Calculated properties

Calculations on Al on C's site next to Be on C's site in C (Fd-3m) (charge +1, spin 1, about C3v symmetry, nucleus: C with 4 C at 1.53 to 1.55 Å, 2.42 Å from the atom with the most spin, mean of 3 alike) with HSE06 yield an isotropic ¹³C hyperfine coupling constant of 6.73 MHz, a dipolar part of the ¹³C hyperfine interaction, (A∥ − A_iso)/2 of 2.08 MHz, a net unpaired spin inside the atomic Voronoi polyhedron of 0.028 electrons, a s-projected spin magnetization within the atom's PAW sphere of 0.002 electrons and a spin-up minus spin-down p occupation in the atom's PAW sphere of 0.021 electrons.
Calculations on substitutional Mg on the Si site in 3C-SiC (3C polytype, charge +1, spin 3/2, about Td symmetry, nucleus: C with 4 Si at 1.88 to 1.89 Å, 5.97 Å from the atom with the most spin, mean of 12 alike) with HSE06 yield an isotropic ¹³C hyperfine coupling constant of 0.50 MHz, a dipolar part of the ¹³C hyperfine interaction, (A∥ − A_iso)/2 of 0.41 MHz, a net unpaired spin inside the atomic Voronoi polyhedron of 0.010 electrons and a spin-up minus spin-down p occupation in the atom's PAW sphere of 0.006 electrons.